Calculated properties

Within r2SCAN+rVV10, tetragonal AgLaOS(001) on a tetragonal BaSrTi2O6(110) [perovskite (100)] substrate is found to have an interfacial work of separation of 1.26 J/m², a shortest nearest-neighbor distance across the interface of 2.20 angstrom and an interface dipole potential step ΔV of 1.98 eV.
the ZnWO4(010)/Ir(001) interface was studied in r2SCAN+rVV10 (remark: this method failed a lab check: a work of adhesion's change between two substrates), where its interfacial work of separation equals 1.12 J/m², its adhesion energy Wad (capped at twice the metal's surface energy) equals 1.12 J/m² and its equilibrium wetting angle θeq equals 133 degrees.
hexagonal Hf(10-10) on a hexagonal NiAs(10-11) substrate was studied in r2SCAN+rVV10, where its interfacial work of separation equals 4.15 J/m², its shortest nearest-neighbor distance across the interface equals 2.39 angstrom and its work function difference (Hf minus NiAs) equals -0.690 eV.
Within r2SCAN+rVV10, tetragonal Ta3B2(100) on a cubic Li2Te(110) substrate (remark: this method failed a lab check: work of separation) is found to have an interfacial work of separation of 1.28 J/m².
Within r2SCAN+rVV10, trigonal Hf2N2S(0001) on a tetragonal GdVO4(100) substrate is found to have an interfacial work of separation of 1.20 J/m², a shortest nearest-neighbor distance across the interface of 2.08 angstrom and an interface dipole potential step ΔV of 0.387 eV.
Within r2SCAN+rVV10, P42/nmc Zn3P2(100) on P-43m Cu3NbS4(110), fit 2 is found to have an interfacial work of separation of 0.923 J/m², a shortest nearest-neighbor distance across the interface of 2.22 angstrom and an interface dipole potential step ΔV of -0.0283 eV.
Fm-3m Al(111) on Pm-3n Mo3Ga(110), fit 2 was studied in r2SCAN+rVV10, where its interfacial work of separation equals 4.57 J/m², its shortest nearest-neighbor distance across the interface equals 2.54 angstrom and its work function difference (Al minus Mo3Ga) equals 0.176 eV.
rhombohedral KErTe2(10-14) on a tetragonal CuInS2(101) substrate was studied in r2SCAN+rVV10, where its interfacial work of separation equals 0.639 J/m², its shortest nearest-neighbor distance across the interface equals 2.61 angstrom and its interface dipole potential step ΔV equals -1.23 eV.
cubic CsF(100) on a cubic ZnTe(100) substrate was studied in r2SCAN+rVV10, where its interfacial work of separation equals 0.509 J/m², its shortest nearest-neighbor distance across the interface equals 2.02 angstrom and its interface dipole potential step ΔV equals -2.41 eV.
Within r2SCAN+rVV10, trigonal MgAl2C2(10-11) on a monoclinic HfO2(10-1) substrate is found to have an interfacial work of separation of 2.04 J/m², a shortest nearest-neighbor distance across the interface of 1.84 angstrom and an interface dipole potential step ΔV of -0.0836 eV.
Within r2SCAN+rVV10, cubic HoRh(110) on a cubic ZnGa2O4(110) substrate (remark: this method failed a lab check: work of separation) is found to have an interfacial work of separation of 2.81 J/m².
Within r2SCAN+rVV10, tetragonal WSi2(110) on a hexagonal Hf5Si3(0001) substrate is found to have an interfacial work of separation of 3.50 J/m², a shortest nearest-neighbor distance across the interface of 2.32 angstrom and a work function difference (WSi2 minus Hf5Si3) of 1.18 eV.
I41/amd Mg2NF(001) on R-3m Ba3V2O8(0001) was studied in r2SCAN+rVV10, where its interfacial work of separation equals 0.588 J/m², its shortest nearest-neighbor distance across the interface equals 2.09 angstrom and its interface dipole potential step ΔV equals 1.96 eV.
W(111) (Pm-3n) on an orthorhombic W2C(101) substrate was studied in r2SCAN+rVV10, where its interfacial work of separation equals 6.19 J/m², its shortest nearest-neighbor distance across the interface equals 2.17 angstrom and its work function difference (W minus W2C) equals -0.0977 eV.
Within r2SCAN+rVV10, R-3 CaSnO3(01-12) on P-43m Cu3TaTe4(110) is found to have an interfacial work of separation of 0.689 J/m², a shortest nearest-neighbor distance across the interface of 1.88 angstrom and an interface dipole potential step ΔV of -0.458 eV.
Within r2SCAN+rVV10, tetragonal InGaAs2(100) [zincblende (110)] on a trigonal CaMg2Bi2(0001) substrate is found to have an interfacial work of separation of 0.800 J/m², a shortest nearest-neighbor distance across the interface of 2.57 angstrom and an interface dipole potential step ΔV of 0.885 eV.
the MgO(001)/Ni(001) interface was studied in r2SCAN+rVV10 (remark: this method failed a lab check: a work of adhesion's change between two substrates), where its interfacial work of separation equals 1.06 J/m², its adhesion energy Wad (capped at twice the metal's surface energy) equals 1.06 J/m² and its equilibrium wetting angle θeq equals 130 degrees. Measurements on Ni on MgO find a work of adhesion of 0.788 J/m² (liquid metal, sessile drop).
Within r2SCAN+rVV10, cubic ZnSe(110) on an orthorhombic LaScO3(100) substrate is found to have an interfacial work of separation of 1.18 J/m², a shortest nearest-neighbor distance across the interface of 1.95 angstrom and an interface dipole potential step ΔV of 1.33 eV.
Within r2SCAN+rVV10, orthorhombic SrBi2Ta2O9(100) on an orthorhombic Bi2TeO6(010) substrate is found to have an interfacial work of separation of 2.84 J/m², a shortest nearest-neighbor distance across the interface of 2.30 angstrom and an interface dipole potential step ΔV of 0.366 eV.
P-3m1 ZrS2(0001) on R-3 BaSnF6(11-20) was studied in r2SCAN+rVV10, where its interfacial work of separation equals 0.218 J/m², its shortest nearest-neighbor distance across the interface equals 2.90 angstrom and its interface dipole potential step ΔV equals -0.187 eV.
Within r2SCAN+rVV10, cubic CeO2(111) on a rhombohedral Sb2Te3(0001) substrate is found to have an interfacial work of separation of 0.304 J/m², a shortest nearest-neighbor distance across the interface of 3.11 angstrom and an interface dipole potential step ΔV of 0.114 eV.
trigonal HfSe2(0001) on an orthorhombic BaZnOS(010) substrate was studied in r2SCAN+rVV10, where its interfacial work of separation equals 0.247 J/m², its shortest nearest-neighbor distance across the interface equals 3.17 angstrom and its interface dipole potential step ΔV equals -0.0117 eV.
Within r2SCAN+rVV10, P42/mnm TaO2(110) on I4/mmm Sr3Ti2O7(001) (remark: this method failed a lab check: work of separation) is found to have an interfacial work of separation of 1.24 J/m².
Within r2SCAN+rVV10, Fm-3m Ar(111) on I4122 CdAs2(100) is found to have an interfacial work of separation of 0.171 J/m², a shortest nearest-neighbor distance across the interface of 3.67 angstrom and an interface dipole potential step ΔV of -0.201 eV.